DFT results

compound  case  theory  remark  result
clean Si(001)-2x1  reaction SiH3Cl(g) → SiH2Cl* + H* (dissociative adsorption) at neighbouring atoms of two dimers in one row (bare Si and bare Si), periodic surface cell, 2.36 nm²  HSE06-D3(BJ)//r²SCAN+rVV10  r2SCAN+rVV10 missed its lab check on barriers; the path was followed in a higher electronic state  activation barrier (from the adsorbed state) 0.39 eV; transition-state energy (relative to the separated reactants) -0.21 eV; reverse barrier 2.11 eV
Si(001)-(2×1):H  reaction SnH4(g) + H* → SnH3* + H2(g) (exchange with a surface group; the two bonds swap partners) at a surface Ge atom next to Ge, periodic surface cell, 2.36 nm²  RPBE//r²SCAN+rVV10  not checked against measurements  activation barrier (from the adsorbed state) 1.66 eV; transition-state energy (relative to the separated reactants) 1.87 eV; reverse barrier (from the adsorbed products) 2.13 eV; overall barrier (largest rise from any state to a later one, desorption included) 1.87 eV
(0001)-oriented β-Si3N4 covered by NH2 and NH species at respective areal densities of 6.0 and 6.0 per nm²  etch step (*N)2(*NH)Si(OH) + HF(g) → (*N)2SiF(OH)···*NH2 (HF adding across the Si-N back bond (to *NH)), supercell cross-section 1.50 nm²  HSE06-D3(BJ)//r²SCAN+rVV10  r2SCAN+rVV10 missed its lab check on barriers; a higher saddle may lie on the way  activation barrier (from the adsorbed state) 1.42 eV; transition-state energy (relative to the separated reactants) 0.74 eV; reverse barrier 0.22 eV
α-cristobalite SiO2(101) with 4.9 single silanols per nm²  reaction O-SiH2I* + NH3 → O-SiH2(NH2)* + HI (co-reactant's ligand exchange; following O-H* + SiH2I2 → O-SiH2I* + HI; the grafted Si is bonded to one O of the surface), 1.63 nm² cell  RPBE//r²SCAN+rVV10  r2SCAN+rVV10 missed its lab check on barriers; a lower path may exist; the saddle covers only part of the step  activation barrier (from the adsorbed state) 0.72 eV; transition-state energy (relative to the separated reactants) 0.39 eV; reverse barrier (from an intermediate) 0.63 eV; overall barrier (largest rise from any state to a later one, desorption included) 0.72 eV
bare Ir(111)  reaction C5H5* + H* → CpH (ligand's removal by adsorbed hydrogen; following CpH → C5H5* + H*), 1.02 nm² cell  rev-vdW-DF2//r²SCAN+rVV10  not checked against measurements  activation barrier 0.87 eV; reverse barrier (from the adsorbed products) 0.30 eV; overall barrier (largest rise from any state to a later one, desorption included) 2.48 eV
clean TiN(100) surface  reaction Mo(PhEt)2 → C16H19Mo* + H* (by C-H scission, on the surface's metal atoms; Mo(PhEt)2 = bis(ethylbenzene)molybdenum) at a full inhibitor layer of bis(dimethylamino)dimethylsilane (bound by SiMe2(NMe2)2 → SiC4H12N* + C2H6N*; 1.1 per nm²), simulation cell cross-section 1.78 nm²  r²SCAN+rVV10  not checked against measurements  activation barrier (from the adsorbed state) 1.88 eV
SH/H-terminated Ge(100)-(2×1), one SH and one H per dimer, with the SH groups all on one side of the row  etch step (*Ge)2(*GeH)Ge(SH) + HF(g) + HF(g) → (*Ge)2(*GeH)GeF + HF(g) + H2S(g) (HF replacing SH, with a second HF as the proton's relay), at a site where one Ge atom starts bonded to S at 2.26, Ge at 2.45, Ge at 2.46, Ge at 2.50 Å, 1.28 nm² cell  r²SCAN+rVV10  this method missed its lab check on barriers  activation barrier (from the adsorbed state) 0.79 eV; transition-state energy (relative to the separated reactants) -0.12 eV; reverse barrier (from the adsorbed products) 0.51 eV; overall barrier (largest rise from any state to a later one, desorption included) 1.03 eV